Task: estimate the HSE06 result for In6PSb2As3 (space group C2) (remark: doubtful: it includes the strain energy of another functional's geometry).
Answer: energy of mixing from In6PAs5 and In6PSb5 in the C222 structure 13.61 meV/atom